YAu2Sn2 (P4/nmm) was studied in HSEsol, where its cell volume per atom equals 23 Å3/atom.

Rh$_4$Pt (R$\bar{3}$m, no. 166) was studied in DFT (PBEsol), where its cell volume per atom equals 14 Å3/atom.